Calculated properties

We ran r²SCAN+rVV10 on C14H20CuN4O12Zn [P-1] and found that its shear modulus is 7.2 GPa, its Young modulus is 19.7 GPa, its Poisson ratio (ν) is 0.36, its density ρ is 2.02 g/cc, its bulk modulus (K) is 21.3 GPa and its A^U is 4.6. When Ca2 P1 Pt1 [Amm2] is calculated with r2SCAN, the elastic modulus c11 is 156 GPa, the elastic modulus c12 is 13.4 GPa, the elastic modulus c13 is 49.2 GPa, the elastic modulus c22 is 90.2 GPa, the elastic modulus c23 is 56.4 GPa and the elastic modulus c33 is 108 GPa. We ran r2SCAN on Ni9IrGa2 [P4/mmm] and found that its Ir magnetic moment is 0.80 μB. When C24H27NO6 [P1] is calculated with r²SCAN+rVV10, the formation energy is -0.27 eV/atom. We ran r2SCAN on Ba3 In2 Sn3 [Cmcm] and found that its average Bader charge of Ba is 1.19 e, its average Bader charge of In is -0.28 e and its average Bader charge of Sn is -1.00 e. We ran r²SCAN+U on MnTeO2 [R-3m] and found that its ωp is 4.15 eV, its root-mean-square Fermi velocity is 5.91 ×10⁵ m/s, its ρλ is 19.6 ×10⁻¹⁶ Ω m², its lowest free-carrier plasma energy is 1.68 eV, its plasma frequency along the direction where it is highest is 4.94 eV and its ρλ product along the best axis is 14.3 ×10⁻¹⁶ Ω m². We ran r2SCAN on Ba2 Ga1 Pt6 Si1 [R-3m] and found that its elastic modulus c11 is 183 GPa, its elastic modulus c12 is 96.7 GPa, its elastic modulus c13 is 85.3 GPa, its elastic modulus c33 is 160 GPa, its elastic modulus c44 is 20.4 GPa and its elastic modulus c14 is -9.6 GPa. We ran r2SCAN on Er1 Ge2 Ir1 [Immm] and found that its volume-normalized absorption cross section of a small nanosphere in water (400–700 nm) is 13 μm²/μm³ and its volume-normalized absorption cross section of a small nanosphere in water (700–1350 nm) is 7.5 μm²/μm³.